DFT results

| Compound | Space group | System | Method | Result |
|---|---|---|---|---|
| Ti5NbIr6 | Immm | - | MVS | DOS near EF (about ±0.4 eV) 0.576 states/eV per atom |
| titanium gallium carbide (Ti6Ga2C) | P-62m | - | hybrid DFT (HSE06) | DOS near EF (about ±0.4 eV) 0.457 states/eV per atom |
| Co-Pt-Ni compound Co4PtNi3 | R3m | Mn(Co) defect (site 2 of 4), dopant: Mn, 25% | DFT (r2SCAN) | DOS near EF (about ±0.4 eV) 0.911 states/eV per atom; spin polarisation of the electronic states near the Fermi level -66.47 %; total spin moment per cell 11.61 μB; largest local magnetic moment (spin contribution) 3.548 μB |
| francium chromium selenide (Fr2CrSe2) | Ibam | - | DFT (r2SCAN) | DOS near EF (about ±0.4 eV) 0.411 states/eV per atom; spin polarisation of the electronic states near the Fermi level 100 %; largest local magnetic moment (spin contribution) 3.676 μB |